{"formula": "α-Al2O3", "case": "fluorine-zinc pair (F_{O}–Zn_{Al}), charge +1, spin 1/2, about C1 symmetry, nucleus: Al with 6 O at 1.85 to 1.95 Å, 1.95 Å from the atom with the most spin", "xc": "r2SCAN on HSE06 geometries", "²⁷Al quadrupolar coupling constant [MHz]": 3.81, "Voronoi atomic spin population ρ [electrons]": -0.005}
{"formula": "wurtzite AlN", "sg": "P63mc", "case": "Zr on Al's site, charge 0, spin 1/2, about Cs symmetry, nucleus: Al with 4 N at 1.87 to 1.92 Å, 3.01 Å from the atom with the most spin", "xc": "PBEsol on HSE06 geometries", "²⁷Al quadrupolar coupling constant [MHz]": -2.58, "Voronoi atomic spin population ρ [electrons]": 0.015}